Ni substituting for Co (next to 8 Si) in VCo3Si5 (I-4m2) (1 in 12) was studied in LDA (remark: doubtful: it includes the strain energy of another functional's geometry), where its energy of substitution equals 0.0 eV.